When Ge substituting for C (next to 3 Hf and 3 Ti) in Hf5Ti2C3N4 in R3m (11.1% Ge) is calculated with r2SCAN+SOC (remark: doubtful: the average over energy may be far from the value at the Fermi level itself, and can even change the other way), the electronic density of states near the Fermi level (within about 0.4 eV) is 0.269 states/eV per atom.
We ran r2SCAN+D3(BJ)-ATM on Sc3NbO in R-3m and found that its electronic density of states near the Fermi level (within about 0.4 eV) is 1.027 states/eV per atom.
We ran WC on a slab model of the (0001) surface of Ca (~13 Å thick) and found that its electronic density of states near the Fermi level (within about 0.2 eV) is 1.387 states/eV per atom.
We ran optPBE-vdW on rhombohedral LaAg2Zn(11-20) surface in R-3m (6.9 Å thick film) and found that its electronic density of states near the Fermi level (within about 0.2 eV) is 0.813 states/eV per atom.
We ran vdW-DF-cx on Ge_Pb (site 4 of 4) in trigonal Pb4Sn2SeTe5 in P3m1 (1-in-12 replacement) and found that its theoretical width of the largest electronic gap close to EF is 0.618 eV and its theoretical gap between the highest occupied and lowest unoccupied levels is 0.618 eV.
We ran DFT-HSE06 on a two-dimensional (2D) nanosheet of Ag2HfCl6 and found that its ionization potential is 7.92 eV.
We ran BEEF-vdW on the (110) surface of AuSb in Fm-3m (4.0 Å film) and found that its specific surface energy is 0.62 J m⁻².
We ran B3LYP on Ga7P2Sb5 in Cm and found that its theoretical width of the largest electronic gap close to EF is 0.368 eV and its theoretical gap between the highest occupied and lowest unoccupied levels is 0.368 eV.
When a neutral Ca interstitial in CaIn2Ga2 in I4/mmm (25-atom cell) is calculated with r2SCAN+D3(BJ)-ATM, the electronic density of states near the Fermi level (within about 0.4 eV) is 0.360 states/eV per atom.
When orthorhombic TaIrSi(1 1 0) surface in Pnma (8.1 Å thick film) is calculated with v2-sregTM, the vacuum work function is 4.56 eV.
When trigonal AuCu2Sn3 in P-3m1 is calculated with DFT-PBEsol, the electronic density of states near the Fermi level (within about 0.4 eV) is 0.322 states/eV per atom.
When tetragonal SrCoNiP2 in I-4m2 is calculated with DFT-PBEsol, the vt (polycrystal) is 2.741 km s⁻¹ and the Debye temperature (elastic) is 361.1 K.